Calculated properties

crystal & space group & case & theory & remark & result \\
\hline
Hf₃NbRu₂ & I4̄m2 & - & LDA & - & D(E) averaged from about 0.4 eV below to about 0.4 eV above E_F 0.724 states/eV per atom \\
CuMoO₄-III & - & -4.5% biaxial strain in the (010) plane & PBEsol+SOC & not the ground state & D(E) averaged from about 0.4 eV below to about 0.4 eV above E_F 0.378 states/eV per atom; largest single-site spin moment (m_max) 0.219 Bohr magnetons; magnitude of the largest atomic orbital magnetic moment 0.022 Bohr magnetons \\
Zr₂Co₂Zn & C2/m & - & PBEsol & - & D(E) averaged from about 0.4 eV below to about 0.4 eV above E_F 0.895 states/eV per atom; highest Γ-point phonon frequency of the simulation cell 267.3 cm^-1 \\
Ga & R3̄m & at 3 GPa & LDA & - & D(E) averaged from about 0.4 eV below to about 0.4 eV above E_F 0.250 states/eV per atom \\
Ni₂PdCu₃P₆ & R3̄ & - & r²SCAN & - & D(E) averaged from about 0.4 eV below to about 0.4 eV above E_F 0.343 states/eV per atom; highest Γ-point phonon frequency of the simulation cell 342.9 cm^-1; formation energy referenced to the P3̄m1 phases of NiCuP₂ and PdCuP₂ 12.98 meV/atom \\
BaHfP₂ & C2/m & - & LDA & - & D(E) averaged from about 0.4 eV below to about 0.4 eV above E_F 0.227 states/eV per atom \\
Pb₃GeSe₈ & P2/m & - & LDA & - & D(E) averaged from about 0.4 eV below to about 0.4 eV above E_F 0.584 states/eV per atom \\
NiRu₃Cu₈ & P3̄m1 & - & WC & - & D(E) averaged from about 0.4 eV below to about 0.4 eV above E_F 0.746 states/eV per atom \\
MoSnS₃Se & C2/m & on the lattice of ZrSnS3Se & mBEEF & - & D(E) averaged from about 0.4 eV below to about 0.4 eV above E_F 0.537 states/eV per atom \\
PdSn₂ & Fm3̄m & - & SCAN+rVV10 & doubtful & D(E) averaged from about 0.4 eV below to about 0.4 eV above E_F 0.326 states/eV per atom \\
Zr₂WMo₃N₆ & P312 & - & PBEsol & - & D(E) averaged from about 0.4 eV below to about 0.4 eV above E_F 0.329 states/eV per atom; G_VRH 208.9 GPa; polycrystalline Young's modulus (Hill) 518.4 GPa; c11 524.2 GPa; c12 215.9 GPa; c13 197.7 GPa \\
MgCuCd₂Se₄ & I4̄2m & - & BEEF-vdW & - & D(E) averaged from about 0.4 eV below to about 0.4 eV above E_F 0.654 states/eV per atom \\
ZrMoSe₄ & Pmmn & - & HSE06 & - & D(E) averaged from about 0.4 eV below to about 0.4 eV above E_F 0.357 states/eV per atom \\
Ti₂CO & P3̄m1 & - & r²SCAN & - & D(E) averaged from about 0.4 eV below to about 0.4 eV above E_F 0.493 states/eV per atom \\
TaV₂Ru₃Co₃Pt₃ & P1̄ & - & HSEsol & - & D(E) averaged from about 0.4 eV below to about 0.4 eV above E_F 0.352 states/eV per atom; formation energy referenced to the Pmmm phases of VRuCoPt and TaRuCoPt 14.45 meV/atom \\
ScCo₃Al₄ & Im3̄m & - & LDA & - & D(E) averaged from about 0.4 eV below to about 0.4 eV above E_F 0.899 states/eV per atom; largest single-site spin moment (m_max) 0.000 Bohr magnetons \\
Co₂PtNiAlSi & I2₁2₁2₁ & - & SG4 & - & D(E) averaged from about 0.4 eV below to about 0.4 eV above E_F 0.996 states/eV per atom \\
Ga₅AlN₄As₂ & P3m1 & - & HSE06 & - & D(E) averaged from about 0.4 eV below to about 0.4 eV above E_F 0.181 states/eV per atom \\
HfV₃S₃Se₅ & Pm & - & r²SCAN & - & D(E) averaged from about 0.4 eV below to about 0.4 eV above E_F 0.450 states/eV per atom; spin polarization ratio near the Fermi energy 75.31 %; largest single-site spin moment (m_max) 1.396 Bohr magnetons \\
Mg₂CdSc₆Zn₃ & Cmmm & - & WC & - & D(E) averaged from about 0.4 eV below to about 0.4 eV above E_F 0.936 states/eV per atom \\
ScNi & R3̄m & - & PBEsol & - & D(E) averaged from about 0.4 eV below to about 0.4 eV above E_F 0.695 states/eV per atom; G_VRH 50.29 GPa; polycrystalline Young's modulus (Hill) 132.3 GPa; c11 187.9 GPa; c12 86.07 GPa; c13 84.98 GPa \\
V₄C₂As₃P & Pm & - & BEEF-vdW & - & D(E) averaged from about 0.4 eV below to about 0.4 eV above E_F 0.619 states/eV per atom \\
TaTi₂N₃ & P6₃mc & - & HSE06 & - & D(E) averaged from about 0.4 eV below to about 0.4 eV above E_F 0.285 states/eV per atom \\
Pt4S2Se5Te & P3m1 & - & LDA & - & D(E) averaged from about 0.4 eV below to about 0.4 eV above E_F 0.290 states/eV per atom \\
Si₄Ge₃C & P4̄3m & - & LAK & - & D(E) averaged from about 0.4 eV below to about 0.4 eV above E_F 0.046 states/eV per atom \\
CoNiGa₂ & P4/mmm & - & r²SCAN & - & D(E) averaged from about 0.4 eV below to about 0.4 eV above E_F 0.305 states/eV per atom; spin polarization ratio near the Fermi energy 8.01 %; largest single-site spin moment (m_max) 1.096 Bohr magnetons \\
Zr3PdAu5Al3 & Imm2 & - & PBEsol & - & D(E) averaged from about 0.4 eV below to about 0.4 eV above E_F 0.320 states/eV per atom; highest Γ-point phonon frequency of the simulation cell 246.9 cm^-1 \\
Sr₂MnO₃ & Immm & - & HSE06 & - & D(E) averaged from about 0.4 eV below to about 0.4 eV above E_F 0.088 states/eV per atom; spin polarization ratio near the Fermi energy 6.21 %; largest single-site spin moment (m_max) 3.307 Bohr magnetons \\
La₃YPSbBi₂ & Pm & - & r²SCAN & - & D(E) averaged from about 0.4 eV below to about 0.4 eV above E_F 0.151 states/eV per atom; highest Γ-point phonon frequency of the simulation cell 202.8 cm^-1; formation energy referenced to the P2/m phases of La₄PSbBi₂ and Y₄PSbBi₂ 5.603 meV/atom \\
PtSeTe & P21/m & - & rVV10 & - & D(E) averaged from about 0.4 eV below to about 0.4 eV above E_F 0.364 states/eV per atom \\
Y₆Pd₂LiZn₃ & I4mm & - & HSE06 & - & D(E) averaged from about 0.4 eV below to about 0.4 eV above E_F 0.571 states/eV per atom \\
Ta₄CoSi & I422 & - & r²SCAN & - & D(E) averaged from about 0.4 eV below to about 0.4 eV above E_F 0.792 states/eV per atom \\